{"compound": "tetragonal GeO2(110) on a RuSe2(100) substrate", "method": "r2SCAN+rVV10", "separation work [J m-2]": 1.28, "shortest nearest-neighbor distance across the interface [Å]": 2.36, "interfacial dipole shift [eV]": 1.68}
{"compound": "Tc(0001) on a SmSI(0001) substrate", "method": "r2SCAN+rVV10", "remark": "this method failed a lab check: work of separation", "separation work [J m-2]": 0.49}
{"compound": "Ca2V2O7(101) on a Ba2OTe(001) substrate", "method": "r2SCAN+rVV10", "separation work [J m-2]": 0.47, "shortest nearest-neighbor distance across the interface [Å]": 2.79, "interfacial dipole shift [eV]": -0.16}
{"compound": "Cs(111) on a Ga(100) substrate", "method": "r2SCAN+rVV10", "separation work [J m-2]": 1.01, "shortest nearest-neighbor distance across the interface [Å]": 3.62, "contact potential Vc [eV]": -2.47}